C6H6N2O2Te (space group P-1) (at 2 GPa) was studied in rVV10, where its softest optical mode frequency at q = 0 (negative if unstable) equals 41.85 cm^-1. Within PET-MAD-S 1.6 (machine-learned potential), tetragonal SrMg$_2$PbGe (space group I4mm, no. 107) is found to have a softest optical mode frequency at q = 0 (negative if unstable) of 30.20 cm^-1. Within SevenNet-l3i5 (machine-learned potential), orthorhombic Fe$_3$Co$_3$Mn$_2$ (space group Fmmm, no. 69) is found to have a softest optical mode frequency at q = 0 (negative if unstable) of 61.54 cm^-1. Within PET-OMat-S (machine-learned potential), tetragonal Ta$_5$Mn$_4$Co (space group P4/mmm, no. 123) is found to have a softest optical mode frequency at q = 0 (negative if unstable) of 49.76 cm^-1. tetragonal Pt$_5$Ni$_4$Au (space group P4/mmm, no. 123) was studied in PET-OMat-S (machine-learned potential), where its softest optical mode frequency at q = 0 (negative if unstable) equals 34.73 cm^-1. monoclinic ZnCd$_4$Se$_2$Te$_3$ (space group Cm, no. 8) was studied in PET-MAD-S 1.6 (machine-learned potential), where its softest optical mode frequency at q = 0 (negative if unstable) equals 29.92 cm^-1. tetragonal TaNbO (space group P4mm, no. 99) was studied in HSE06+D3(BJ), where its softest optical mode frequency at q = 0 (negative if unstable) equals 74.90 cm^-1. Within PBEsol, rhombohedral InAlS$_3$ (space group R3c, no. 161) is found to have a softest optical mode frequency at q = 0 (negative if unstable) of 85.29 cm^-1, a mean high-frequency relative permittivity of 8.309 and a static refractive index n(0) averaged over directions of 2.883. Within MACE-MPA-0 (machine-learned potential), orthorhombic In$_2$GaAlSb$_4$ (space group Amm2, no. 38) is found to have a softest optical mode frequency at q = 0 (negative if unstable) of 35.96 cm^-1. Within SevenNet-0 (machine-learned potential), tetragonal Ba$_2$TiGeO$_6$ (space group P4/mmm, no. 123) is found to have a softest optical mode frequency at q = 0 (negative if unstable) of -241.8 cm^-1. monoclinic In$_3$PAsSb (space group Pm, no. 6) was studied in PBEsol, where its softest optical mode frequency at q = 0 (negative if unstable) equals 28.35 cm^-1, its optical reflectivity at a wavelength of 589 nm equals 40.57 %, its 589 nm refractive index equals 3.865, its 193 nm refractive index equals 0.865 and its imaginary refractive index (193 nm) equals 2.211. UHg2 (space group P6/mmm) (+3.6% biaxial strain in the (0001) plane) was studied in MACE-MPA-0 (machine-learned potential), where its softest optical mode frequency at q = 0 (negative if unstable) equals 44.16 cm^-1. Within PBEsol, tetragonal Ta$_8$Sn (space group I4/mmm, no. 139) is found to have a softest optical mode frequency at q = 0 (negative if unstable) of 59.47 cm^-1. Within PET-OMAD-S (machine-learned potential), hexagonal LiAlC (space group P6$_3$/mmc, no. 194) is found to have a softest optical mode frequency at q = 0 (negative if unstable) of -89.02 cm^-1. tetragonal Fr$_2$NaLiS$_2$ (space group P-4m2, no. 115) was studied in PBEsol, where its softest optical mode frequency at q = 0 (negative if unstable) equals 43.29 cm^-1, its mean high-frequency relative permittivity equals 4.497, its static refractive index n(0) averaged over directions equals 2.121 and its extraordinary minus ordinary refractive index equals -0.030. trigonal Co$_3$Pt$_4$Cu$_5$ (space group P3m1, no. 156) was studied in EAM (force field), where its softest optical mode frequency at q = 0 (negative if unstable) equals 20.02 cm^-1. rhombohedral AuNbN$_2$ (space group R-3m, no. 166) was studied in LDA, where its softest optical mode frequency at q = 0 (negative if unstable) equals 69.97 cm^-1. Within PET-MAD-S 1.6 (machine-learned potential), rhombohedral Ga$_4$BAs$_4$Sb (space group R3m, no. 160) is found to have a softest optical mode frequency at q = 0 (negative if unstable) of 43.61 cm^-1. Sr2CaPBi (space group P4/mmm) was studied in LDA, where its softest optical mode frequency at q = 0 (negative if unstable) equals -39.07 cm^-1. C2H8IN (space group C2/m) (at 1.5 GPa) was studied in rVV10, where its softest optical mode frequency at q = 0 (negative if unstable) equals 40.79 cm^-1. Within SevenNet-0+D3(BJ) (machine-learned potential), CAsF5N2OSe2 (space group P21/c) is found to have a softest optical mode frequency at q = 0 (negative if unstable) of 28.17 cm^-1. rhombohedral Sc$_6$CSb (space group R-3, no. 148) was studied in MACE-MPA-0 (machine-learned potential) (remark: doubtful), where its softest optical mode frequency at q = 0 (negative if unstable) equals 14.78 cm^-1. Within SevenNet-l3i5 (machine-learned potential), MnNi6Cd (space group P4/mmm) is found to have a softest optical mode frequency at q = 0 (negative if unstable) of 108.1 cm^-1. Within PET-OMAD-S (machine-learned potential), hexagonal YZnSb (space group P6$_3$/mmc, no. 194) is found to have a softest optical mode frequency at q = 0 (negative if unstable) of 47.09 cm^-1.